Computed values

a-In–Ga–Zn–O with cation ratio In:Ga:Zn = 1:1:2, Zn atom (bonded to 4 O; to 5 O without the defect; 2.50 Å from the defect) at an O vacancy (charge +2; the missing O was bonded to 2 Ga and 1 Zn; nearest metals Zn at 1.9 Å, Ga at 2.2 Å, Zn at 2.5 Å, Zn at 2.6 Å and Ga at 2.9 Å) | LAK on r²SCAN geometries (remark: such values missed their lab check; a learned potential made the glass; includes a lasting rearrangement of the glass) | ⁶⁷Zn C_Q: 36.1 MHz
a vacancy of Mo beside an adatom of H in free-standing monolayer 2H-MoS2 | HSE06 (remark: not checked against measurements) | pairing energy for neutral defects (positive if bound): 2.32 eV
substitutional defect Co_Hf in an unsupported 1T-HfS2 sheet one monolayer thick | rev-vdW-DF2 (remark: a carrier spreads over the cell; its spin or shape changed in this method; such values missed their lab check) | E(+/0) - E_VBM: -0.42 eV | E_CBM - E(+/0): 1.64 eV | (+1/0) charge transition level relative to the vacuum level: -6.94 eV | E(0/-) - E_VBM: 0.22 eV | E_CBM - E(0/-): 1.00 eV | (0/-1) charge transition level relative to the vacuum level: -6.30 eV
bare Pt(111) surface, reaction Hf(NMe2)4 → Hf(NMe2)3* + NMe2* (Hf(NMe2)4 = tetrakis(dimethylamido)hafnium) at a full inhibitor layer of aniline (bound by aniline → aniline*; 1.8 per nm²), 1.67 nm² cell | r²SCAN+rVV10 (remark: not checked against measurements; an unconfirmed saddle; the inhibitors move aside, over an unknown barrier) | ΔE_TS (vs. separated reactants): 0.21 eV | activation barrier relative to the adsorbed state: 1.47 eV | ΔE_TS, inhibited minus uninhibited surface, each at its best site: 3.59 eV
a-In–Ga–Zn–O with cation ratio In:Ga:Zn = 5:1:3, In atom (neighbours O at 2.05, 2.08, 2.11, 2.17 and 2.26 Å; nearest metal Zn at 3.23 Å; 4.68 Å from the defect) at an O vacancy (charge +1; the missing O was bonded to 1 In, 1 Ga and 1 Zn; nearest metals Ga at 1.6 Å, Zn at 1.7 Å, In at 2.3 Å, Zn at 3.4 Å and In at 3.5 Å) | r2SCAN (remark: a learned potential made the glass; it may ionize in a larger cell; this form is never the stable one in HSE06) | s-like net spin within the atom's PAW radius: 0.004 electrons | spin-up minus spin-down p occupancy of the atom's PAW sphere: 0.004 electrons | d spin density integrated over the atom's PAW sphere: 0.001 electrons
amorphous InZnO_x (In/Zn = 5/1), In atom (neighbours O at 2.05, 2.23, 2.27 and 2.30 Å; nearest metal In at 3.10 Å; 1.74 Å from the defect) with the most spin in its sphere at an O vacancy (charge +1; the missing O was bonded to 3 In and 1 Zn; nearest metals In at 1.7 Å, Zn at 2.4 Å, In at 2.7 Å, In at 2.9 Å and In at 2.9 Å) | r2SCAN (remark: a learned potential made the glass; it may ionize in a larger cell; this form is never the stable one in HSE06) | s-like net spin within the atom's PAW radius: 0.123 electrons | spin-up minus spin-down p occupancy of the atom's PAW sphere: 0.049 electrons | d spin density integrated over the atom's PAW sphere: 0.000 electrons
a-In–Ga–Zn–O with cation ratio In:Ga:Zn = 3:1:2, O atom (bonded to 1 In, 1 Ga and 1 Zn at 1.83 to 2.10 Å), defect-free, quenched sample 1 | r²SCAN with semicore states (remark: such values missed their lab check; a learned potential made the glass) | ¹⁷O quadrupolar coupling constant C_Q: 5.58 MHz
aqueous equilibrium [GeCl(OH)3] + Cl⁻ + H⁺ ⇌ [GeCl2(OH)2(H2O)] | ωB97M-V/SMD//B3LYP-D4 with 12 explicit outer waters (remark: not checked against measurements, and ωB97M-V/SMD's mean absolute error on binding constants is 1.8 log units) | base-10 logarithm of the equilibrium constant at 25 °C: -3.2 | standard Gibbs free energy of reaction at 25 °C: 18.4 kJ/mol
Hf(NMe2)4 adsorbed on hydroxylated bixbyite In2O3(111), with 3.4 bridging OH per nm², coverage 0.56 per nm², intact | HSE06-D3//r²SCAN+rVV10 (remark: not checked against measurements; at best metastable, as a reacted form is lower in r2SCAN+rVV10; a bond of the surface opens) | binding energy to the surface (negative if bound): -2.31 eV
dissociation of adsorbed SiI into adsorbed I and Si on the Si-terminated IrSi(011) surface (lattice parameters b < a < c) | harmonic transition-state theory on RPBE//rev-vdW-DF2 | log10(k_rev/s⁻¹) at 300 °C, per site at unit coverages: 9.3
an isolated pair of neutral Al atoms, lowest electronic state found, relative to the separate atoms | scalar-relativistic Hartree-Fock (remark: not checked against measurements) | interatomic potential at 0.35 Å: 1121.1 eV | interatomic potential at 0.4 Å: 819.9 eV | interatomic potential at 0.45 Å: 627.4 eV | interatomic potential at 0.5 Å: 500.8 eV | interatomic potential at 0.6 Å: 294.4 eV | interatomic potential at 0.7 Å: 173.2 eV
bis(hexafluoroacetylacetonato)palladium adsorbed on α-cristobalite SiO2(101) with 4.9 single silanols per nm², coverage 0.61 per nm², intact | r²SCAN+rVV10 (remark: this method missed its lab check) | binding energy to the surface (negative if bound): -1.27 eV
gaseous CoH(CO)4⁺, doublet, cation of: tetracarbonylhydridocobalt | ωB97X-D3(BJ) | lowest Hirshfeld ligand spin population ρ_s(CO): 0.01 | max Hirshfeld ρ_spin on one CO ligand: 0.03
P-doped amorphous SiO2 (PSG) with eight Si atoms for every P atom (simulation cell Si32P4O74), one HF molecule, at one cell's lowest site, centred 2.61 Å from the nearest atom of the undisturbed glass, closest contact H to O 1.53 Å, at rest | r²SCAN+rVV10 (remark: the glass is a bond-switching model) | net AIM charge on the molecule: -0.05 e | molecular bond distance d_mol: 0.976 Å | largest atomic displacement u_max (glass atoms only): 0.20 Å | host strain energy: 0.10 eV
zircon-type HfSiO4, V_{Hf} center, charge +2, spin 1, about C2 symmetry, nucleus: Hf with 8 O at 2.04 to 2.39 Å, 2.34 Å from the atom with the most spin, mean of 2 alike | HSE06 (remark: the state is in doubt; the isotropic part lacks core polarization) | Hf-177 isotropic HFCC: -6.33 MHz | axial part (A∥ − A_iso)/2 of the ¹⁷⁷Hf hyperfine tensor: -0.27 MHz
Ti-site Ru in amorphous Ti47N33O20, mean over sites | RPBE on r²SCAN geometries (remark: not checked against measurements; a learned potential made the glass; sites were chosen for an easy hop of the host's atom) | dopant–vacancy pair binding energy, adjacent Ti vacancy, positive if attractive: -0.42 eV | migration barrier into a neighboring Ti vacancy: 1.08 eV | vacancy-assisted diffusion activation energy measured from the Ti self-diffusion value (difference of migration barriers, less the binding to the vacancy): 0.55 eV